Computed values

| Formula | System | Functional | Remark | Result |
|---|---|---|---|---|
| amorphous SiO$_{2}$ with 4.1 OH/nm² | reaction Mo(CO)6 → Mo(CO)5* + CO at a full inhibitor layer of bis(dimethylamino)dimethylsilane (bound by SiMe2(NMe2)2 + H* → SiC4H12N* + C2H7N; 2.1 per nm²), less one molecule per cell,, lateral cell area 1.45 nm², under 10 Pa of gas | transition-state theory on ωB97M-V//r2SCAN+rVV10 | not checked against measurements; one patch of a glass that a learned potential made; the reference layer relaxed to a lower form; the slab has a lower form; with estimated vibrations | log10 of the site-normalized net reaction rate in s⁻¹ at 150 °C, with competing channels neglected -8.2; log10 of the site-normalized net reaction rate in s⁻¹ at 250 °C, with competing channels neglected -6.6; log10 of the site-normalized net reaction rate in s⁻¹ at 350 °C, with competing channels neglected -5.5 |
| β-Si$_{3}$N$_{4}$(0001) with 6.0 OH/nm² and 6.0 NH/nm² | reaction O-H* + HfCp2Me2 → O-Hf(C5H5)Me2* + CpH (HfCp2Me2 = bis(cyclopentadienyl)dimethylhafnium), lateral cell area 1.50 nm², under 10 Pa of gas | transition-state theory on r2SCAN+rVV10 | this method missed its lab check on sticking probabilities; the slab has a lower form; with estimated vibrations | log10 of the site-normalized net reaction rate in s⁻¹ at 150 °C, with competing channels neglected -13.7; log10 of the site-normalized net reaction rate in s⁻¹ at 250 °C, with competing channels neglected -11.4; log10 of the site-normalized net reaction rate in s⁻¹ at 350 °C, with competing channels neglected -9.9; log10 of the site-normalized net reaction rate in s⁻¹ at 450 °C, with competing channels neglected -8.7 |